formula & symmetry & functional & remark & highest Γ-point phonon frequency [1/cm] \\
\hline
hexagonal TaNbC$_2$ & P$\bar{6}$m2, #187 & MACE-MPA-0 (machine-learned potential) & without LO-TO splitting & 479 \\